First-principles data

Formula, Case, Theory, Remark, C-O bond distance [angstrom], C-Co bond distance [angstrom], C–O(surf) bond length [angstrom], Height h above the top non-H atom of the adsorbate-free slab [angstrom]
pristine monoclinic ZrO₂(1̄11), "C atom (bonded to O and Co, and to O of the surface) of intact adsorbed dicobalt hexacarbonyl tert-butylacetylene, coverage 0.75 per nm²", r2SCAN+rVV10, "at best metastable, as a reacted form is lower", 1.27, 1.92, 1.32, 1.3